DFT results

According to transition-state theory on rev-vdW-DF2//r²SCAN+rVV10, tetrakis(dimethylamido)hafnium adsorbed on a full inhibitor layer of bis(dimethylamino)dimethylsilane (bound by SiMe2(NMe2)2 + H* → SiC4H12N* + C2H7N; 0.7 per nm²) on methylated amorphous SiO<sub>2</sub> with 2.8 Si-CH<sub>3</sub>/nm² and 1.4 OH/nm² (model of SiOCH) (1.45 nm² of surface per supercell) (remark: not checked against measurements; one patch of a glass that a learned potential made; the slab may have a lower form; with estimated vibrations) has a log10 of the rate constant of molecular desorption in s⁻¹ (150 °C) of 11.8.